Simulation summary

Within PBE0-D3(BJ), the gas-phase reaction Te(OtBu)2 + H2O → Te(OH)(OtBu) + tBuOH (remark: not checked against measurements) is found to have a ΔH_rxn at 298 K of 10.7 kJ mol⁻¹ and a reaction entropy at a temperature of 298 K and a pressure of 1 bar of 41 J/(mol K).

the gas-phase reaction CH3CHCHCCH → CH3CHCCCH + H was studied in ωB97M(2)//PBE0-D3(BJ) (remark: not checked against measurements), where its ΔrH(298 K) equals 432.4 kJ mol⁻¹.

Within CCSD(T)//ωB97X-D3(BJ), the insertion reaction Ta(CH3)3Cl2 + SiH2 → Ta(SiH2CH3)(CH3)2Cl2 in the gas phase (remark: the same calculation in ωB97M-V missed its lab check on transition metals' reaction enthalpies) is found to have a ΔrH(298 K) of -224.1 kJ mol⁻¹.

Within ωB97M-V//ωB97X-D3(BJ), the gas-phase oxygen transfer MoO2F2 + CO → MoOF2 + CO2 (remark: this method missed its lab check on transition metals' reaction enthalpies) is found to have a ΔrH(298 K) of 58.4 kJ mol⁻¹, a reaction Gibbs free energy (T = 100 °C, p = 1 bar) of 52.3 kJ mol⁻¹, a reaction Gibbs free energy (T = 200 °C, p = 1 bar) of 50.9 kJ mol⁻¹, a reaction Gibbs free energy (T = 300 °C, p = 1 bar) of 49.6 kJ mol⁻¹ and a reaction Gibbs free energy (T = 400 °C, p = 1 bar) of 48.3 kJ mol⁻¹.

Within ωB97M(2)//PBE0-D3(BJ), the gas-phase reaction Si(NHiPr)(NMe2)3 → SiH(NMe2)3 + HN=CMe2 (remark: not checked against measurements) is found to have a ΔH_rxn at 298 K of 149.7 kJ mol⁻¹.

the gas-phase reaction of WCl5 with (CH3)2NNH2 to form W(CH3N(CH3)NH)Cl4 by proton transfer and HCl elimination was studied in r²SCAN-D4//ωB97X-D3(BJ) (remark: the same calculation in ωB97M-V missed its lab check on transition metals' reaction enthalpies; strong spin-orbit coupling is left out), where its ΔrH(298 K) equals -49.0 kJ mol⁻¹.

Within r²SCAN-D4//PBE0-D3(BJ), the gas-phase reaction TaI5 + NH3 → TaI4(NH2) + HI (remark: not checked against measurements) is found to have a ΔH_rxn at 298 K of 13.5 kJ mol⁻¹.

the gas-phase reaction MoHCl4 → MoCl3 + HCl was studied in ωB97M(2)//PBE0-D3(BJ) (remark: not checked against measurements), where its ΔH_rxn at 298 K equals 36.6 kJ mol⁻¹.

the gas-phase insertion Pt(MeCp)(CH3)3 + SiCl2 → Pt(SiCl2CH3)(MeCp)(CH3)2 was studied in ωB97M-V//ωB97X-D3(BJ) (remark: this method missed its lab check on transition metals' reaction enthalpies), where its ΔrH(298 K) equals -294.7 kJ mol⁻¹, its reaction Gibbs free energy (T = 100 °C, p = 1 bar) equals -222.5 kJ mol⁻¹, its reaction Gibbs free energy (T = 200 °C, p = 1 bar) equals -203.0 kJ mol⁻¹, its reaction Gibbs free energy (T = 300 °C, p = 1 bar) equals -183.7 kJ mol⁻¹ and its reaction Gibbs free energy (T = 400 °C, p = 1 bar) equals -164.5 kJ mol⁻¹.

the gas-phase reaction CF3CHCHC(CF3)O → CF3CHCHCO + CF3 was studied in RPBE//PBE0-D3(BJ) (remark: not checked against measurements), where its ΔrH(298 K) equals 256.0 kJ mol⁻¹.

Within CCSD(T)//PBE0-D3(BJ), the gas-phase reaction SnH3(nPr) → SnH4 + propene (remark: not checked against measurements) is found to have a ΔH_rxn at 298 K of 93.9 kJ mol⁻¹.

Within CCSD(T)//ωB97X-D3(BJ), the protolytic elimination of CH4 from Al(CH3)2Cl + HCl to form Al(CH3)Cl2 in the gas phase is found to have a ΔrH(298 K) of -158.0 kJ mol⁻¹.

the gas-phase reaction InH2(OSiMe3) → InH + SiMe3(OH) was studied in PBE0-D3(BJ) (remark: not checked against measurements), where its ΔH_rxn at 298 K equals 54.6 kJ mol⁻¹ and its reaction entropy at a temperature of 298 K and a pressure of 1 bar equals 137 J/(mol K).

the gas-phase reaction Ir(MeCp)(cod) → Ir(cod) + MeCp (cod: 1,5-cyclooctadiene) was studied in r²SCAN+rVV10//PBE0-D3(BJ) (remark: not checked against measurements), where its ΔrH(298 K) equals 447.9 kJ mol⁻¹.

Within rev-vdW-DF2//PBE0-D3(BJ), the gas-phase reaction Al(CH3CH(CH2)CH3)2Cl → AlCl + CH3CH(CH3)CH2CH2CH(CH3)CH3 (remark: not checked against measurements) is found to have a ΔrH(298 K) of 77.2 kJ mol⁻¹.

the gas-phase reaction Si(NHiPr)(OMe)3 → SiH(OMe)3 + HN=CMe2 was studied in PBE0-D3(BJ) (remark: not checked against measurements), where its ΔH_rxn at 298 K equals 159.9 kJ mol⁻¹ and its reaction entropy at a temperature of 298 K and a pressure of 1 bar equals 187 J/(mol K).